Simulation summary

r2SCAN meta-GGA gives BaLaCo4As4 [P4/mmm] an absolute value of the nuclear quadrupole coupling constant of lanthanum of 10.8 MHz, a highest La NQR frequency of 2.32 MHz, a V_zz at the Co nucleus of -2.10 ×10²¹ V/m², an electric field gradient asymmetry η at the cobalt nucleus of 0.32, an absolute value of the nuclear quadrupole coupling constant of cobalt of 21.4 MHz and a highest Co NQR frequency of 4.53 MHz.

r²SCAN+rVV10 predicts that Y₃InS [Pnma] has an absolute value of the nuclear quadrupole coupling constant of sulfur of 1.37 MHz and a highest S NQR frequency of 0.697 MHz.